## hydroxyl-covered monoclinic HfO₂(1̄11) with OH densities of 2.3 nm⁻² (terminal) and 2.3 nm⁻² (bridging), surface Hf atom (bonded to 6 O, and to O of the adsorbate; 1.8 Å below the adsorbate-free surface's top heavy atom) beside the adsorbed product of the step O-SiH2(NEt2)* + H2O → O-SiH2(OH)* + HNEt2 (earlier: SiH2(NEt2)2 binds at O-H and loses NEt2 as HNEt2), coverage 0.76 × 10¹⁴ cm⁻²
r2SCAN on r2SCAN+rVV10 geometries results
remark: the product may have lower forms
Bader atomic charge q(Hf) in the electronic ground state: 2.67 e
atoms-in-molecules (AIM) charge on Hf with the core vacancy present and its charge counted: 2.82 e